DFT results

| compound | space group | case | theory | remark | result |
|---|---|---|---|---|---|
| NPV2 | P63/mmc | - | optB88-vdW | - | calculated electronic band gap 0.00 eV |
| BaNbO8P2 | C2/m | +0.75% uniaxial strain parallel to [100] | r2SCAN | - | maximum first-shell bond length around phosphorus 1.550 Å; mean transverse normal strain -0.115 % |
| CaFe2Si2 | I4/mmm | -1% uniaxial strain parallel to [100] | HSE06 | doubtful | E_strain 0.559 meV atom⁻¹; tension-positive uniaxial stress -1.057 GPa |
| HgMgTe2 | Pmn21 | - | PBEsol | - | B_0 36 GPa |